DFT results

isolated neutral Cs–Ir atom pair, unrestricted formalism, lowest electronic state obtained by scalar-relativistic Hartree-Fock (remark: unlike r2SCAN's) => net number of unpaired spins (0.6 Å apart) 4, net number of unpaired spins (1 Å apart) 2, net number of unpaired spins (2 Å apart) 2
β-gallium sesquioxide, C_O, 3-fold O site (2 tetrahedral Ga neighbors), q = 0, off-site C configuration, n_def = 1e20 cm⁻³ by PBEsol (partly with r²SCAN force constants) + T-matrix and Boltzmann transport (remark: the same calculation in r2SCAN missed its lab check; the longest shear waves are probably too slow) => mean phonon-defect scattering rate (1 THz) 0.26 ns⁻¹
polar orthorhombic ZrO2 (space group 29) with cation-site Cd at 9.38% and compensating O vacancies on 4.69% of the O sublattice, unstressed, disorder represented by a single Zr29Cd3O61 quasirandom cell by r²SCAN+rVV10 (remark: the polar phase is strongly distorted) => effective coordination number of Cd 5.9, mean bond length of Cd 2.303 Å, effective coordination number of Zr 6.4, mean bond length of Zr 2.135 Å, effective coordination number of O 3.3, mean bond length of O 2.143 Å
gas-phase dissociative ionization e⁻ + CoMe → Co + CH3⁺ + 2 e⁻ by PBE0-D3(BJ)//ωB97X-D3(BJ) (remark: not checked against measurements; the double hybrid and the other functionals disagree) => thermochemical threshold energy at 0 K 12.34 eV